Computed values

Calculations on the (110) surface of orthorhombic ordered Cd0.5Zn0.5Te (space group Pmc21) (slab thickness = 7.7 Å) with PBEsol+D3(BJ) yield an E_vac − E_CBM of 3.82 eV.
With r2SCAN+rVV10, we obtain for the (11-20) surface of trigonal lead cadmium tin sulfide (PbCdSnS3) (space group P3m1) (slab thickness = 6.0 Å) an E_vac − E_CBM of 4.25 eV.
Calculations on the (010) surface of monoclinic yttrium scandium telluride (YScTe3) (space group P21/m) (slab thickness = 6.3 Å) with HSE yield an E_vac − E_CBM of 3.99 eV.
Measurements on Ga2O3 (C2/m) find an electron affinity of 4 eV (approximate). With HSE06@PBE, we obtain for the (0001) surface of alpha-Ga2O3 (space group R-3c) (9.0 Å film) an E_vac − E_CBM of 3.45 eV.
Calculations on a sheet of AsSe2 (space group C2/m) (3 layers) with mTASK yield an E_vac − E_CBM of 3.35 eV.
With HSE, we obtain for the (001) surface of monoclinic magnesium yttrium fluoride (MgY2F8) (space group C2/m) (slab thickness = 8.6 Å) an E_vac − E_CBM of 1.04 eV.
With HSE, we obtain for the (100) surface of orthorhombic sodium cobalt fluoride (NaCoF3) (space group Pnma) (slab thickness = 11.2 Å) (remark: not the ground state) an E_vac − E_CBM of 2.14 eV.
With GGA-PBEsol, we obtain for the (010) surface of sigma-Ni2P2O7 (slab thickness = 14.7 Å) (remark: not the ground state) an E_vac − E_CBM of 5.97 eV.
Calculations on the (010) surface of MgCdTe2 (space group C2/m) (4.2 Å film) with GGA-PBEsol yield an E_vac − E_CBM of 3.86 eV.
Calculations on the (010) surface of monoclinic strontium copper hafnium selenide (Sr2Cu2HfSe5) (space group C2/m) (slab thickness = 4.0 Å) with GGA-PBEsol yield an E_vac − E_CBM of 3.20 eV.
With r²SCAN, we obtain for the (100) surface of orthorhombic ordered Ga0.5Al0.5Sb (space group Pmn21) (slab thickness = 17.3 Å) an E_vac − E_CBM of 3.87 eV.
Experiment gives PdSe2 (Pbca) an electron affinity of 4.35 eV (nanostructure, 10.5 nm thick nanosheet). With DFT-LDA, we obtain for a sheet of 1T-PdSe2 (space group P-3m1) (1 layer) an E_vac − E_CBM of 5.01 eV.
With HSEsol, we obtain for the (001) surface of orthorhombic rubidium beryllium fluoride (RbBeF3) (space group P212121) (slab thickness = 12.5 Å) an E_vac − E_CBM of 0.49 eV.
Calculations on the (100) surface of monoclinic RuAsSe (space group P21) (slab thickness = 11.2 Å) with DFT-LDA yield an E_vac − E_CBM of 5.23 eV.
Calculations on the (101) surface of tetragonal copper cobalt bromide (Cu2CoBr4) (space group I-42m) (slab thickness = 14.8 Å) with GGA-PBEsol yield an E_vac − E_CBM of 4.95 eV.
Calculations on the (010) surface of Lu2Zr2O7 (space group C2/m) (9.2 Å film) with r²SCAN yield an E_vac − E_CBM of 2.31 eV.
Calculations on the (10-10) surface of Zn6Se5Te (space group P31m) (6.0 Å film) with r²SCAN yield an E_vac − E_CBM of 3.27 eV.
With TM, we obtain for the (11-20) surface of trigonal zirconium titanium platinum silicide (ZrTi2Pt3Si3) (space group P3m1) (slab thickness = 8.4 Å) an E_vac − E_CBM of 3.93 eV.
Calculations on the (010) surface of YHOS (space group P21/m) (9.7 Å film) with SCAN+rVV10 yield an E_vac − E_CBM of 1.93 eV.
With HSE, we obtain for a nanosheet of yttrium iodide (YI3) an E_vac − E_CBM of 3.14 eV.
Calculations on a thin film exposing the (010) face of calcium oxide (CaO3) (film thickness ~9 Å) with DFT-LDA yield an E_vac − E_CBM of 2.88 eV.
Calculations on the (010) surface of monoclinic scandium bismuth oxide (ScBi3O6) (space group P21/c) (slab thickness = 6.2 Å) with DFT-LDA yield an E_vac − E_CBM of 3.60 eV.
When GaP (F-43m) is measured, the electron affinity is 3.75 eV. Calculations on the (001) surface of tetragonal gallium phosphide (GaP) (space group P42/mnm) (slab thickness = 7.7 Å) with MVS yield an E_vac − E_CBM of 3.93 eV.
Calculations on the (110) surface of α-Li2O (slab thickness = 4.9 Å) with r²SCAN yield an E_vac − E_CBM of 1.42 eV.
Calculations on neutral Mg(Si) in a sheet of SnMgSi2O6 (cell size N_atoms = 30) with revTPSS (remark: doubtful) yield an E_vac − E_CBM of 4.09 eV.
Calculations on the (100) surface of tetragonal cesium palladium mercury chloride (Cs2PdHgCl6) (space group I4/mmm) (slab thickness = 7.4 Å) with r²SCAN yield an E_vac − E_CBM of 4.37 eV.
With BLYP, we obtain for the (100) surface of tetragonal Fr4OCl2 (space group I4/mmm) (slab thickness = 14.5 Å) an E_vac − E_CBM of 1.60 eV.
With mBEEF, we obtain for the (010) surface of monoclinic strontium oxide (SrO2) (space group C2/c) (slab thickness = 5.7 Å) an E_vac − E_CBM of 1.37 eV.
Calculations on the (010) surface of FeAs4 (space group C2/m) (11.2 Å film) with HSE yield an E_vac − E_CBM of 4.73 eV.
Calculations on the (110) surface of tetragonal Ga2GeTe (space group I-42d) (slab thickness = 16.8 Å) with DFT-LDA yield an E_vac − E_CBM of 4.27 eV.
Calculations on the (11-20) surface of Ga3AlPSb3 (space group P3m1) (6.3 Å film) with HSE yield an E_vac − E_CBM of 4.38 eV.
With GGA-PBEsol, we obtain for the (11-20) surface of rhombohedral magnesium lutetium aluminum oxide (MgLuAlO4) (space group R3m) (slab thickness = 6.7 Å) an E_vac − E_CBM of 2.25 eV.